Calculated properties

r²SCAN+rVV10 predicts that a Pca2_1 ZrO$_2$ (010) slab in vacuum (6 cation layers) (c is the polar axis, 2×1 cell, bare, 2 Gd substituting Zr plus 1 missing O per 54 Å² cell, in the film's middle layers) (remark: not checked against measurements; the doped film is only metastable) has a mean effective co-ordination number of gadolinium of 7.15, an average bond length d$_{avg}$ at the Gd site of 2.326 Å, an avg. Gd partial charge (Bader) of 2.12 e, a shortest Gd–Gd distance of 4.85 Å, a minimum distance between Gd and the oxygen vacancy of 1.78 Å and a mean change in the vectors of bonds distant from the dopant sites of 0.11 Å.